Calculated properties

Formula; Symmetry; Case; Functional; net spin moment [μB per atom]
Ti4Ru2Fe4Ir2Zn3Ga; #42; at 4 GPa; GGA-PBEsol; 0.25
TiAg6Al; #25; -; LDA; 0.00
NiPd2Fe; P4/mmm; +2% biaxial strain in the (001) plane; HSE03; 1.31
TaOsAgO6; P312; +1% biaxial strain in the (0001) plane; GGA-PBEsol; 0.20